Computed values

Calculations on CHC(O)CF(O)O(ads) → CHCO(ads) + OCFO(ads) on Cu(111) with r²SCAN+rVV10//rev-vdW-DF2 (remark: not checked against measurements) yield a surface reaction energy ΔE, each adsorbate in its own cell of -1.42 eV.

With RPBE//r²SCAN+rVV10, we obtain for the reaction OctSH → C8H17S* + H* (by S-H scission; OctSH = 1-octanethiol) on clean Mo(110) surface (supercell area of 1.54 nm²) (remark: not checked against measurements) an energy of the adsorbed products relative to the separated reactants of -1.89 eV.

Calculations on the decomposition of the BO adsorbate to B and O adatoms on iridium (111) with RPBE//rev-vdW-DF2 (remark: not checked against measurements) yield a surface reaction energy ΔE, each adsorbate in its own cell of 1.36 eV.

With optB88-vdW//rev-vdW-DF2, we obtain for the reaction CF3C(O)2CHC(CF3)O* → hfac* + O* on Ru(0001) (hfac: hexafluoroacetylacetonate) (remark: not checked against measurements) a surface reaction energy ΔE, each adsorbate in its own cell of -1.18 eV.